Simulation summary

## Sr24Hf6O35Te in P1, gap: HSE06, wavelength: 589, thickness: 500
an independent-particle absorption spectrum (r2SCAN, shifted to HSE06's gap) results
theoretical energy of the absorption threshold above the fundamental gap: 0.29 eV
optical constant n at 589 nm: 1.97
birefringence value (Δn) at λ = 589 nm: 0.047

## ordered MgSiAs₁.₅P₀.₅ in C2, monoclinic, gap: HSE06, wavelength: 589, thickness: 500
an independent-particle absorption spectrum (r2SCAN, shifted to HSE06's gap) results
theoretical energy of the absorption threshold above the fundamental gap: 0.83 eV
optical constant n at 589 nm: 3.23
birefringence value (Δn) at λ = 589 nm: 0.078

## CaGaO(BO₃) in Ccc2, orthorhombic, gap: HSE06, wavelength: 589, thickness: 500
an independent-particle absorption spectrum (r2SCAN, shifted to HSE06's gap) results
theoretical energy of the absorption threshold above the fundamental gap: 0.21 eV
optical constant n at 589 nm: 1.64
birefringence value (Δn) at λ = 589 nm: 0.030

## Al2MoO6 in P42/mnm, gap: HSE06, wavelength: 589, thickness: 500
an independent-particle absorption spectrum (r2SCAN, shifted to HSE06's gap) results
theoretical energy of the absorption threshold above the fundamental gap: 0.91 eV
optical constant n at 589 nm: 2.45
birefringence value (Δn) at λ = 589 nm: 0.148

## LiInSi₂O₆ in C2/c, monoclinic, gap: HSE06, wavelength: 589, thickness: 500
an independent-particle absorption spectrum (r2SCAN, shifted to HSE06's gap) results
theoretical energy of the absorption threshold above the fundamental gap: 0.23 eV
optical constant n at 589 nm: 1.68
birefringence value (Δn) at λ = 589 nm: 0.022

## FeIn(BO₃)₂ in R3̄, rhombohedral, gap: HSE06, wavelength: 589, thickness: 500
an independent-particle absorption spectrum (r2SCAN+U, shifted to HSE06's gap) results
theoretical energy of the absorption threshold above the fundamental gap: 0.08 eV
optical constant n at 589 nm: 1.95
birefringence value (Δn) at λ = 589 nm: 0.096

## double perovskite Ba₂MnWO₆ in Fm3̄m, cubic, gap: HSE06, wavelength: 589, thickness: 500
an independent-particle absorption spectrum (r2SCAN+U, shifted to HSE06's gap) results
theoretical energy of the absorption threshold above the fundamental gap: 0.19 eV
optical constant n at 589 nm: 2.19
birefringence value (Δn) at λ = 589 nm: 0.000

## Zn4Se3S in P-43m, gap: G0W0, wavelength: 589, thickness: 500
an independent-particle absorption spectrum (r2SCAN, shifted to G0W0's gap) results
theoretical energy of the absorption threshold above the fundamental gap: 0.02 eV
optical constant n at 589 nm: 2.49
birefringence value (Δn) at λ = 589 nm: 0.000

## chalcopyrite BeSnAs₂ in I4̄2d, tetragonal, gap: HSE06, wavelength: 589, thickness: 500
an independent-particle absorption spectrum (r2SCAN, shifted to HSE06's gap) results
theoretical energy of the absorption threshold above the fundamental gap: 0.72 eV
optical constant n at 589 nm: 3.91
birefringence value (Δn) at λ = 589 nm: 0.228

## PbMg₈Hg₈Cd₁₅Se₃₂ in P4̄, tetragonal, gap: own, wavelength: 589, thickness: 500
r2SCAN results
theoretical energy of the absorption threshold above the fundamental gap: 0.64 eV
theoretical EP at the smallest direct gap: 0.00 eV
optical constant n at 589 nm: 2.79
birefringence value (Δn) at λ = 589 nm: 0.007

## ordered Mg₀.₈Cd₀.₂Te in I4̄, tetragonal, gap: HSE06, wavelength: 589, thickness: 500
an independent-particle absorption spectrum (r2SCAN, shifted to HSE06's gap) results
theoretical energy of the absorption threshold above the fundamental gap: 0.03 eV
optical constant n at 589 nm: 2.50
birefringence value (Δn) at λ = 589 nm: 0.000

## Rb₄MgCl₆ in R3̄c, rhombohedral, gap: HSE06, wavelength: 589, thickness: 500
an independent-particle absorption spectrum (r2SCAN+rVV10, shifted to HSE06's gap) results
theoretical energy of the absorption threshold above the fundamental gap: 0.05 eV
optical constant n at 589 nm: 1.61
birefringence value (Δn) at λ = 589 nm: 0.009

## CrMo₇Br₁₆Cl₈ in Cm, monoclinic, gap: HSE06, wavelength: 589, thickness: 500
an independent-particle absorption spectrum (r2SCAN+U+rVV10, shifted to HSE06's gap) results
theoretical energy of the absorption threshold above the fundamental gap: 0.18 eV
optical constant n at 589 nm: 2.21
birefringence value (Δn) at λ = 589 nm: 0.246

## CaSiP2 in P41212, gap: HSE06, wavelength: 589, thickness: 500
an independent-particle absorption spectrum (r2SCAN, shifted to HSE06's gap) results
theoretical energy of the absorption threshold above the fundamental gap: 0.59 eV
optical constant n at 589 nm: 3.28
birefringence value (Δn) at λ = 589 nm: 0.029

## Ni₂GeO₄ in Fd3̄m, cubic, gap: HSE06, wavelength: 589, thickness: 500
an independent-particle absorption spectrum (r2SCAN, shifted to HSE06's gap) results
theoretical energy of the absorption threshold above the fundamental gap: 0.36 eV
optical constant n at 589 nm: 2.09
birefringence value (Δn) at λ = 589 nm: 0.016

## MgGa2GeN4 in I-42m, gap: HSE06, wavelength: 589, thickness: 500
an independent-particle absorption spectrum (r2SCAN, shifted to HSE06's gap) results
theoretical energy of the absorption threshold above the fundamental gap: 0.05 eV
optical constant n at 589 nm: 2.25
birefringence value (Δn) at λ = 589 nm: 0.020